{"compound": "AuGa₂Ge₇Ir₈Ta₉", "space_group": "I4̄m2, tetragonal", "method": "r2SCAN", "mean sound velocity (Debye average) [km/s]": 2.73, "maximum sound velocity over all directions [km/s]": 5.02, "min. single-crystal sound speed (all directions) [km/s]": 2.07, "polycrystalline specific acoustic impedance ρv_L [MRayl]": 66.0, "amorphous limit of the lattice thermal conductivity at room temperature from the Cahill model [W/(m·K)]": 0.72}
{"compound": "BeO₃Si", "space_group": "Aem2, orthorhombic", "method": "r2SCAN", "mean sound velocity (Debye average) [km/s]": 5.52, "maximum sound velocity over all directions [km/s]": 9.34, "min. single-crystal sound speed (all directions) [km/s]": 3.82, "polycrystalline specific acoustic impedance ρv_L [MRayl]": 22.2, "amorphous limit of the lattice thermal conductivity at room temperature from the Cahill model [W/(m·K)]": 1.54}
{"compound": "Rb4SnO4", "space_group": "P212121", "method": "r2SCAN", "mean sound velocity (Debye average) [km/s]": 1.88, "maximum sound velocity over all directions [km/s]": 3.45, "min. single-crystal sound speed (all directions) [km/s]": 1.47, "polycrystalline specific acoustic impedance ρv_L [MRayl]": 13.7, "amorphous limit of the lattice thermal conductivity at room temperature from the Cahill model [W/(m·K)]": 0.44}
{"compound": "NbO₂₀P₄V₃", "space_group": "I4, tetragonal", "method": "r²SCAN+U", "mean sound velocity (Debye average) [km/s]": 3.62, "maximum sound velocity over all directions [km/s]": 7.42, "min. single-crystal sound speed (all directions) [km/s]": 2.60, "polycrystalline specific acoustic impedance ρv_L [MRayl]": 19.3, "amorphous limit of the lattice thermal conductivity at room temperature from the Cahill model [W/(m·K)]": 1.17}
{"compound": "O₄SbSc", "space_group": "Cmmm, orthorhombic", "method": "r2SCAN", "mean sound velocity (Debye average) [km/s]": 4.67, "maximum sound velocity over all directions [km/s]": 9.46, "min. single-crystal sound speed (all directions) [km/s]": 2.72, "polycrystalline specific acoustic impedance ρv_L [MRayl]": 41.9, "amorphous limit of the lattice thermal conductivity at room temperature from the Cahill model [W/(m·K)]": 1.35}
{"compound": "calcite-type AlBO₃", "space_group": "R3̄c, rhombohedral", "method": "r2SCAN", "mean sound velocity (Debye average) [km/s]": 7.14, "maximum sound velocity over all directions [km/s]": 12.24, "min. single-crystal sound speed (all directions) [km/s]": 5.60, "polycrystalline specific acoustic impedance ρv_L [MRayl]": 39.4, "amorphous limit of the lattice thermal conductivity at room temperature from the Cahill model [W/(m·K)]": 1.85}
{"compound": "α-O₅SV", "method": "r²SCAN+U", "mean sound velocity (Debye average) [km/s]": 3.89, "maximum sound velocity over all directions [km/s]": 7.83, "min. single-crystal sound speed (all directions) [km/s]": 2.74, "polycrystalline specific acoustic impedance ρv_L [MRayl]": 20.5, "amorphous limit of the lattice thermal conductivity at room temperature from the Cahill model [W/(m·K)]": 1.25}